DFT results

| Formula | Method | V/N [Å^3/atom] |
|---|---|---|
| C15 HfCr$_2$ | PET-MAD-S 1.6 (machine-learned potential) | 14.7 |